Computed values

According to DFT (r2SCAN), 2H-GaAs has a Hill shear modulus of 47.14 GPa, a Hill-averaged Young's modulus of 116.1 GPa, an energy relative to zinc blende of 11.38 meV atom⁻¹, a Poisson's ratio (Hill) of 0.231 and a Vickers hardness (empirical model) of 7.118 GPa. As measured, GaAs (F-43m) has a shear modulus of 47 GPa (polycrystal, 298 K), a Young's modulus of 116 GPa, a Poisson's ratio of 0.24 and a Knoop hardness of 731 kgf/mm² (298 K). According to MACE-MPA-0 (machine-learned potential), CdZnHf₂O₆ (R3, no. 146) has a Hill shear modulus of 35.10 GPa, a Hill-averaged Young's modulus of 97.26 GPa, a C11 of 259.1 GPa, a C12 of 136.0 GPa, a C13 of 80.16 GPa and a C33 of 194.3 GPa.